DFT results

Task: estimate the GGA-PBE result for AlGa3As2Sb2 in No. 1 (P1 atomic arrangement with 46% mixed pairs).
Answer: energy of formation -0.23 eV per atom

Task: estimate the GGA-PBE result for cubic MoC in Fm-3m.
Answer: bulk modulus 335 GPa